| Formula | Space group | Theory | net spin moment [Bohr magnetons per atom] |
|---|---|---|---|
| Mn3IrC | Pm-3m | r2SCAN meta-GGA | 0.00 |